| Crystal | Space group | Functional | Highest polar longitudinal optical phonon frequency [cm^-1] |
|---|---|---|---|
| Mg$_{2}$VO$_{2}$(BO$_{3}$) | Pbam | r2SCAN+U and HSE06 | 1371 |
| TlAgSe | Pnma | r²SCAN | 152 |